RPBE on r2SCAN geometries gives interstitial Ta in Ti3SiC2 [P63/mmc] (remark: not checked against measurements; it pushes an atom of Ti off its site) a solution energy of Ta relative to bulk Ta of 2.41 eV. r2SCAN on HSE06 geometries gives a complex of Ga-site Si and As-site O in zinc-blende GaAs [F-43m, cubic] (charge -1, spin 1/2, about Cs symmetry, nucleus: Ga with 4 As at 2.44 to 2.46 Å, 4.37 Å from the atom with the most spin, mean of 2 alike) (remark: this charge is never the stable one) a spin density integrated over the atom's Voronoi cell of 0.013 electrons. r²SCAN gives an O atom (bonded to 1 In and 3 Ga; 3.21 Å from the defect) at an O vacancy (charge 0; the missing O was bonded to 1 In, 2 Ga and 1 Zn; nearest metals In at 1.6 Å, Ga at 1.7 Å, Ga at 2.3 Å, Zn at 2.8 Å and Ga at 3.4 Å) in a-In–Ga–Zn–O with cation ratio In:Ga:Zn = 2:3:1 (remark: not checked against measurements; a learned potential made the glass; with the core hole its sign may differ) an initial-state O 1s binding energy relative to the average for oxygen in the defect-free film of 0.12 eV and an O 1s binding energy shift without final-state effects, relative to the same atom in the absence of the defect of -0.18 eV. r2SCAN+rVV10 predicts that the reaction Et* + H* → C2H6 (ligand's removal by adsorbed hydrogen; following C2H6 → Et* + H*) on clean (111) surface of Cu (0.88 nm² cell) has a ZPE correction to Ea of -0.01 eV and a difference in zero-point energy between the separated products and the reactant state (products minus reactant) of 0.15 eV. rev-vdW-DF2 predicts that an ordered monolayer of the alkyne C10H18 (R-C≡CH → RCC* + ½ H2, R = octyl) on (111) face of bare rhodium (5.36 molecules per nm², 1 per cell) (remark: this kind of calculation missed its lab check; such tilts were far too large) has a chain tilt with respect to the substrate normal of 4 °. r²SCAN predicts that an O atom (bonded to 3 In and 1 Ga; to 3 In without the defect; 2.85 Å from the defect) at interstitial H (charge +1; as a hydroxyl; nearest metals Ga at 2.5 Å, In at 2.6 Å, Ga at 2.6 Å, Ga at 2.7 Å and In at 2.8 Å) in amorphous In-Ga oxide (In:Ga = 1:1) (remark: such values missed their lab check; a learned potential made the glass; includes a lasting rearrangement of the glass) has an oxygen-17 quadrupolar coupling C_Q of 1.97 MHz and a η (EFG) of 0.48. DD-r2SCAN predicts that Hf-site Ag in hafnium zirconium oxide HfZrO4 [Pc, monoclinic] (net spin 1 μB at charge 0 and 0 μB at charge -1) (remark: from an extrapolated curve; such barriers missed their lab check, and real ones can be far lower) has a classical barrier for electron capture at charge state 0 (configuration-coordinate diagram) of 2.04 eV. r²SCAN gives a Zn atom (bonded to 4 O; 3.73 Å from the defect) at an O vacancy holding one H (charge -1; as H on metal; the missing O was bonded to 4 Zn; nearest metals Zn at 1.6 Å, Zn at 1.7 Å, Zn at 1.7 Å, Zn at 2.2 Å and Zn at 3.5 Å) in amorphous Ga-Zn-O with Ga:Zn = 1:5 (remark: not checked against measurements; a learned potential made the glass; metals trap two of the electrons, and in HSE06 such forms are almost never as stable as charge +1; without the cell's charged background, about 0.2 eV higher per unit of positive charge; with the core hole its sign may differ) an initial-state Zn 1s binding energy relative to the average for zinc in the defect-free film of -0.12 eV and a Zn 1s binding energy shift without final-state effects, relative to the same atom in the absence of the defect of -0.11 eV. harmonic transition-state theory on rev-vdW-DF2 gives CH3CHCHC* → CH2CHCHC* + H* on the Si/Ti-terminated C54-TiSi2(131) surface (lattice parameters a < b < c) (remark: this method missed its lab check on barriers) a log10 of the forward rate constant in s⁻¹ at 200 °C of 7.6, a log10 of the forward rate constant in s⁻¹ at 300 °C of 8.6, a log10 of the forward rate constant in s⁻¹ at 400 °C of 9.2 and a log10 of the reverse reaction rate per site in s⁻¹ at unit coverages and 300 °C of 9.1. TASK on r2SCAN+rVV10 geometries gives a shorted Hf0.5Zr0.5O2-based FeCAP (Pca21 phase, (111) orientation) with Rh(111) electrodes (6 cation planes thick, ordered alloy, fcc Rh strained to fit the film, abrupt single-domain model, polarization counted from cubic fluorite, with 1/2 N added for each outermost cation at its top interface, polarized away from the top interface) (remark: the same calculation in HSE06 missed its lab check) an n-type SBH (polarization away from the interface) of 3.11 eV, an EC − EF at the interface that the polarisation points towards of 2.58 eV, a hole Schottky barrier height with polarization pointing away from the interface of 2.21 eV and a Schottky barrier for holes ΦBp (P toward the contact) of 2.74 eV. harmonic transition-state theory on r2SCAN+rVV10//rev-vdW-DF2 gives WO2Cl2* dissociation into WOCl2* and O* on the Si-terminated (112) surface of tetragonal WSi2 with 5.6 preadsorbed I atoms per nm² (1.24 nm² cell) (remark: the same calculation in rev-vdW-DF2 missed its lab check on clean surfaces' barriers; the surface itself rearranges; the layer rearranges into a lower form than its reference; an adsorbed state may be short-lived; counts from the reactant's rearranged layer; the top may be too high, as its layer is in a higher form than the reactant's; may include a further rebuilding of the surface; may be too fast, as any rise to the separated fragments isn't counted) a log10 of the forward rate constant in s⁻¹ at 200 °C of 4.7, a log10 of the forward rate constant in s⁻¹ at 300 °C of 6.2 and a log10 of the forward rate constant in s⁻¹ at 400 °C of 7.2. G0W0@ωB97X-D3(BJ)//ωB97X-D3(BJ) predicts that gaseous Zr(OMe)3(OSiMe3) (name: trimethoxo(trimethylsiloxo)zirconium) (remark: not checked against measurements) has a vertical ionization energy from occupied level 1 (counted from the HOMO, degenerate levels as one) of 10.0 eV, a vertical ionization energy from occupied level 2 (counted from the HOMO, degenerate levels as one) of 10.0 eV, a vertical ionization energy from occupied level 3 (counted from the HOMO, degenerate levels as one) of 10.4 eV, a vertical ionization energy from occupied level 4 (counted from the HOMO, degenerate levels as one) of 10.6 eV, a vertical ionization energy from occupied level 5 (counted from the HOMO, degenerate levels as one) of 11.0 eV and a vertical ionization energy from occupied level 6 (counted from the HOMO, degenerate levels as one) of 12.1 eV. DD-r2SCAN predicts that Fe on Ga's site next to Zn on Ga's site in wurtzite GaN [P63mc] (net spin 4 μB at charge 0 and 5 μB at charge -1, in a metastable form at charge 0) (remark: such values missed their lab check) has a lattice relaxation energy in charge state 0, starting from the relaxed structure of charge state -1 of 0.35 eV, a Huang–Rhys factor in charge state 0, starting from the geometry of charge state -1 of 7.2, an effective vibrational quantum ħΩ at charge 0 along the generalized coordinate Q between charge states 0 and -1 of 36 meV, a lattice relaxation energy in charge state -1, starting from the relaxed structure of charge state 0 of 0.45 eV, a Huang–Rhys factor in charge state -1, starting from the geometry of charge state 0 of 8.6 and an effective vibrational quantum ħΩ at charge -1 along the generalized coordinate Q between charge states 0 and -1 of 43 meV. DD-PBE0 on HSE06 geometries gives Ge on P's site in zinc-blende GaP [F-43m] (charge 0, spin 1/2, about C1 symmetry, nucleus: Ga with 3 P at 2.34 to 2.36 Å and 1 Ge at 2.52 Å, 2.52 Å from the atom with the most spin) (remark: sensitive to the k-mesh; the isotropic part lacks core polarization) an isotropic hyperfine parameter a(⁶⁹Ga) of 58.9 MHz and a dipolar hyperfine coupling T(⁶⁹Ga) (A∥ = A_iso + 2T) of 39.3 MHz. harmonic transition-state theory on optB88-vdW//rev-vdW-DF2 gives the reaction CH3CHCHC(CH3)O* → CH3CCHC(CH3)O* + H* on Al-terminated NiAl(100) (remark: the same calculation in rev-vdW-DF2 missed its lab check on barriers) a log10 of the forward rate constant in s⁻¹ at 200 °C of 2.3, a log10 of the forward rate constant in s⁻¹ at 300 °C of 4.3, a log10 of the forward rate constant in s⁻¹ at 400 °C of 5.7, a log10 of the reverse reaction rate per site in s⁻¹ at unit coverages and 300 °C of 2.6 and a log10 of the fraction of gas-phase collisions with the surface that lead to reaction at 300 °C of 0.0. PBEsol on r2SCAN geometries predicts that interstitial Ir in amorphous Y2O3 (Fermi level at mid-gap) (remark: not checked against measurements; a learned potential made the glass) has a most stable charge state of 1 e. PBEsol on rescaled r2SCAN geometries gives interstitial I in Ni3Si [Pm-3m] (another low site, I takes a site of Si and pushes that atom out, I next to 12 Ni, host Si/Ni displaced off the lattice sites, 0.02 Å from the nearest ideal Si site) (remark: not checked against measurements; the lowest interstitial has a host atom off its site, which may take a high barrier to reach; the whole cell distorts with the interstitial, so it may depend much on the cell's size; the small cell strains the interstitial, raising its energy) a relative energy above the r2SCAN most stable site (I next to 12 Ni, host Ni/Si displaced off the lattice sites), without zero-point energy of 0.07 eV. PBEsol gives anatase TiO2 co-doped with 1 In and 1 P on Ti sites per 16 formula units (lowest arrangement found, stress-free, space group Pm, the ideal anatase cell's axes a ≤ b, single domain at 0 K and fixed strain) (remark: the same calculation in r2SCAN+rVV10 missed its lab check; the cell is polar, so this may be a frozen ferroelectric's response) a directionally averaged static relative permittivity εr of 58.3, a static dielectric constant ε0 in the a direction of 91.6, an εb(0) of 58.8 and a static permittivity εc of 24.4. LC-ωPBE-D3(BJ)/SMD//B3LYP-D4 gives the Sn(OH)3-OSn(OH)2CH3 cluster (model of a Sn-oxo resist) undergoing Sn-O bond cleavage by HF2⁻ in aqueous solution (3 further explicit waters, etchant at 1 mol/L, a path on which the metal first binds the new group) (remark: this method missed its lab check; the change with temperature is unreliable; the metal has fewer neighbors than in many solids, so may react far more easily than its film; the metal may hold too few waters; ωB97M-V's barriers on metals are below measured ones; forms with a further bridge, which can be much lower, were left out) a log10 of the reaction rate per bond in 1/s from the Eyring equation at 80 °C with 1 M etchant of 5.7. r²SCAN predicts that P on Ge's site next to Y on Ge's site in alpha-quartz GeO2 [P3121] (charge 0, atom: P with 4 O at 1.49 to 1.57 Å, part of the defect) has a P Bader charge q (ground state) of 3.81 e. r2SCAN+rVV10 predicts that wurtzite-type GaN with zinc substituted on 16.7% and titanium on 16.7% of the cation sites ((0001) film at -2% biaxial strain, one quasi-random Ga32Zn8Ti8N48 cell, lowest unconstrained path found for polarization reversal in 48 formula units) has a V‡ per cation site of 22.98 Å³, a ratio of lattice constants c/a at the transition state of 1.706 and a computed electronic band gap (at the transition state) of 1.39 eV. RPBE//rev-vdW-DF2 predicts that OOH on Ru(0001) precovered with C5HF6O2 (hfac) at 1.3 per nm² (1.59 nm² cell, hfac: hexafluoroacetylacetonate) (remark: the same calculation in rev-vdW-DF2 missed its lab check on clean surfaces) has an energy of formation from H2O(g) and H2(g) of 3.19 eV. rev-vdW-DF2 with HSE06 band edges predicts that a F interstitial defect in B-Nb2O5 [C2/c, monoclinic] (with the pure elements as reservoirs) (remark: a lower state may be missing; not checked against measurements) has a formation energy ΔEf with the Fermi level at the center of the bandgap of -0.18 eV and an equilibrium charge state for a mid-gap Fermi level of -1 e. r²SCAN predicts that polar orthorhombic (Pca21) Hf0.5Zr0.5O2 with Sn on 6.25% of the cation sites ((111) film at -2% biaxial strain, one quasi-random Hf15Zr15Sn2O64 cell) (remark: not checked against measurements) has an a of 5.223 Å, a b-axis lattice constant of 5.011 Å and a lattice parameter c of 5.046 Å. ωB97M-V//ωB97X-D3(BJ) gives the vapor-phase ligand metathesis of Ir(CH3)3F3 with Al(CH3)3 giving Ir(CH3)4F2 and Al(CH3)2F (remark: not checked against measurements; strong spin-orbit coupling is left out) a 298 K reaction enthalpy of -159.2 kJ/mol, a Gibbs free energy of the products relative to the reactants at 100 °C and 1 bar of -159.6 kJ/mol, a Gibbs free energy of the products relative to the reactants at 200 °C and 1 bar of -159.9 kJ/mol, a Gibbs free energy of the products relative to the reactants at 300 °C and 1 bar of -160.1 kJ/mol and a Gibbs free energy of the products relative to the reactants at 400 °C and 1 bar of -160.4 kJ/mol. HISS predicts that an N vacancy decorated with 2 F atoms in the interfacial region of SiO2 on the polar faces of GaN (1.3 Å into the GaN from interface 1, the Ga face, (0001), of GaN against SiO2) (remark: one site in one model; the same calculation in HSE06 missed its lab check) has an Et − Ev (+1/-1), GaN of 3.23 eV. ωB97M-V predicts that the gas-phase reaction In(OiPr) → InH + Me2CO (remark: not checked against measurements; the saddle lies below the separated products) has an entropy of activation at 298 K and 1 bar (one step) of -11 J/(mol K). r2SCAN on HSE06 geometries gives a Mo interstitial defect in 4H-SiC (4H polytype, charge +2, spin 1, about Cs symmetry, nucleus: Si with 4 C at 1.76 to 2.04 Å and 1 Mo at 2.24 Å, 2.24 Å from the atom with the most spin, mean of 2 alike) (remark: the ground state is unsure; the isotropic part lacks core polarization) a ²⁹Si Fermi contact term of 13.1 MHz and an A_dip(²⁹Si) (A∥ = A_iso + 2A_dip) of 1.08 MHz. r2SCAN on HSE06 geometries predicts that Zr-site Ag in monoclinic ZrO2 (charge -2, spin 1/2, about C1 symmetry, nucleus: Zr with 7 O at 1.99 to 2.28 Å, 3.71 Å from the atom with the most spin) (remark: hardly checked against measurements for such a metal; the isotropic part lacks core polarization; in a test radical the isotropic part was over 25% off the all-electron value) has a ⁹¹Zr anisotropic hyperfine coupling constant b (A∥ = a + 2b) of -1.39 MHz. ωB97M-V/SMD//B3LYP-D4 gives the Si–N bond-breaking step in the wet etching of SiCN (modeled by the Si(CH3)(NH2)2-NHSiH3 cluster) by aqueous HF with HCl (3 further explicit waters, etchant at 1 mol/L, its parts already together, associative path) (remark: this method missed its lab check; no saddle was found, so a constrained structure stands in for it) a ΔG(isolated reactants → Si–N cleavage TS4) at 25 °C of -76.1 kJ/mol. HSE06 predicts that Cl on O's site next to La on Al's site in alpha-Al2O3 [R-3c] (charge 0, spin 1/2, about C1 symmetry, nucleus: Al with 5 O at 1.79 to 1.95 Å and 1 Cl at 2.25 Å, 3.4 Å from the atom with the most spin) (remark: this charge is never the stable one; the sign means little, as η is near 1) has a ²⁷Al quadrupolar coupling constant of -3.48 MHz and a quadrupole asymmetry parameter of 0.93. r²SCAN gives a Ga atom (bonded to 4 O; 3.08 Å from the defect) at interstitial H (charge +1; as a hydroxyl; nearest metals Ga at 2.4 Å, Zn at 2.5 Å, Ga at 2.8 Å, Zn at 2.9 Å and Ga at 3.1 Å) in a-In–Ga–Zn–O with cation ratio In:Ga:Zn = 3:2:1 (remark: such values missed their lab check; a learned potential made the glass) a ⁷¹Ga quadrupolar coupling constant C_Q of -18.1 MHz and a η (EFG) of 0.82.